At the r²SCAN broken-symmetry total energies level, the NV⁻ center in 3C-SiC (2.24% ¹³C, 2% ²⁹Si) with a side Ge atom under (−2, −2, 0)% strain shows a triplet-to-singlet excitation energy of 0.20 eV.
At the r²SCAN energies of spin-polarised determinants level, diamond NV⁻ (back-site Si) shows a triplet-to-singlet excitation energy of 0.25 eV.